Formula  Space group  System  Theory  Remark  Mean distance from C to 2 O neighbours (for the defect's C) [Å]  Net spin moment [μB]
α-quartz SiO2  P3221, trigonal  C_Si-K_i complex, charge state +1, C1 symmetry  r²SCAN  may depend on the cell's size and k-points  1.359  0
monoclinic HfO2  P21/c, monoclinic  C_O-Lu_Hf complex, defect charge +3, O site with CN = 3, C1 point symmetry  r²SCAN  the structure may be metastable in r2SCAN  1.320  0